Calculated properties

At the r²SCAN level, an O atom (bonded to 1 In, 1 Ga and 1 Zn; 2.75 Å from the defect) at an O vacancy holding two H (charge 0; as two H on metals; the missing O was bonded to 2 In, 1 Ga and 1 Zn; nearest metals Ga at 1.7 Å, Zn at 2.0 Å, In at 2.2 Å, In at 2.6 Å and Zn at 3.3 Å) in a-InGaZnO₄ (cooling rate 3 K/ps) (remark: not checked against measurements; a learned potential made the glass; with the core hole its sign may differ) shows an O 1s binding energy shift in the initial-state approximation, relative to the O mean in the pristine film of 0.01 eV and a change in the atom's initial-state O 1s binding energy on introducing the defect of 0.23 eV.